titanium diselenide, Bi<sub>Ti</sub> center in a sheet, x_Bi = 25% by DFT (PBEsol) (remark: doubtful) => density of states within about 0.4 eV of the Fermi level 0.373 states/eV per atom
CSi7 (R3), As substituting for Si (site 3 of 3), 1 in 28 by WC => density of states within about 0.4 eV of the Fermi level 0.208 states/eV per atom
WSiC2 (P63mc), neutral Si-on-C antisite (next to 3 Si and 1 W), 32-atom cell by DFT (PBE) => density of states within about 0.4 eV of the Fermi level 0.436 states/eV per atom
β-titanium trichloride, neutral Va<sub>Ti</sub> center, simulation box of 24 atoms by r2SCAN+rVV10 (remark: doubtful: the average over energy may be far from the value at the Fermi level itself, and can even change the other way) => density of states within about 0.4 eV of the Fermi level 0.066 states/eV per atom
Ga<sub>3</sub>Ti<sub>2</sub>Hf<sub>3</sub> (P6<sub>3</sub>/mcm, #193) by DFT-LDA (remark: doubtful: the average over energy may be far from the value at the Fermi level itself, and can even change the other way) => density of states within about 0.4 eV of the Fermi level 0.895 states/eV per atom
Mg2PtSi (P63/mmc), neutral Mg vacancy, 32-atom cell by DFT-LDA => density of states within about 0.4 eV of the Fermi level 0.204 states/eV per atom
ordered InAs<sub>0.5</sub>Sb<sub>0.5</sub> (P4mm, #99) by DFT (PBE) => density of states within about 0.4 eV of the Fermi level 0.427 states/eV per atom
NbTaC (P3m1, #156), W<sub>Nb</sub> center, 1/9 substitution by r2SCAN meta-GGA => density of states within about 0.4 eV of the Fermi level 0.315 states/eV per atom